formula & system & method & remark & length of the new Si-Br bond in the product [Å] & length of the new Ge-H bond in the product [Å] \\
\hline
Si0.5Ge0.5(100) with Si–OH and Ge–H on every dimer, alternating between the two sides of the row & etch step (*Ge)(*GeH)(*Si)Si(OH) + HBr(g) → (*Ge)(*Si)SiBr(OH) + *GeH2 (HBr breaking the Si-Ge dimer bond), central Si, starting bonds to O/Si/Ge/Ge = 1.66/2.36/2.40/2.46 Å, dissociation of the 2.46 Å bond, 1.22 nm² per cell & r²SCAN+rVV10 & one random arrangement of the alloy & 2.25 & 1.53 \\